{"formula": "Pt10CdIn", "sg": "Cmmm", "xc": "vdW-DF-C09", "density of states within about 0.4 eV of the Fermi energy [states/eV per atom]": 0.875}
{"formula": "orthorhombic Ga4As3Bi", "sg": "Amm2", "case": "ordered, space group Pm", "xc": "r²SCAN", "density of states within about 0.4 eV of the Fermi energy [states/eV per atom]": 0.035, "total-energy difference E − E(ordered Amm2) [meV atom⁻¹]": 0.000}
{"formula": "tetragonal Nb2MoWSe10", "sg": "P-4m2", "xc": "r²SCAN", "density of states within about 0.4 eV of the Fermi energy [states/eV per atom]": 0.426}
{"formula": "monoclinic Li3MgPt4Zn4", "sg": "Cm", "xc": "DFT-LDA", "density of states within about 0.4 eV of the Fermi energy [states/eV per atom]": 0.247}
{"formula": "trigonal Ti2CN", "sg": "P3m1", "xc": "GGA-PBEsol", "density of states within about 0.4 eV of the Fermi energy [states/eV per atom]": 0.366, "relative energy taking the P-3m1 atomic ordering with 33% unlike-species pairs as zero [meV atom⁻¹]": 7.731}
{"formula": "monoclinic NpSi2", "sg": "C2/c", "xc": "DFT-LDA", "density of states within about 0.4 eV of the Fermi energy [states/eV per atom]": 1.922, "largest local magnetic moment (spin contribution) [Bohr magnetons]": 3.247}
{"formula": "trigonal Ga6SeTe8", "sg": "P3m1", "case": "in the Sb6SeTe8 lattice", "xc": "rev-vdW-DF2", "density of states within about 0.4 eV of the Fermi energy [states/eV per atom]": 0.495}
{"formula": "tetragonal Ba4Cu8SnBiAs6", "sg": "I-42m", "case": "in the Ba4Ag8SnBiAs6 lattice", "xc": "GAM", "density of states within about 0.4 eV of the Fermi energy [states/eV per atom]": 0.373}
{"formula": "TaNb5C3Te6", "sg": "Cm", "xc": "HSE03", "density of states within about 0.4 eV of the Fermi energy [states/eV per atom]": 0.249}
{"formula": "PbSnO3", "sg": "Fd-3m", "case": "at 2 GPa", "xc": "HSE", "density of states within about 0.4 eV of the Fermi energy [states/eV per atom]": 0.374}
{"formula": "HfCo4Ge6", "sg": "I-42m", "case": "+0.5% uniaxial strain along [110]", "xc": "r²SCAN", "density of states within about 0.4 eV of the Fermi energy [states/eV per atom]": 0.482, "strain energy per atom [meV atom⁻¹]": 0.079, "applied uniaxial stress (σ > 0 for tension) [GPa]": 0.453}
{"formula": "monoclinic La4AgZn2Al", "sg": "C2/m", "case": "ordered, space group C2/m", "xc": "r²SCAN", "density of states within about 0.4 eV of the Fermi energy [states/eV per atom]": 0.856}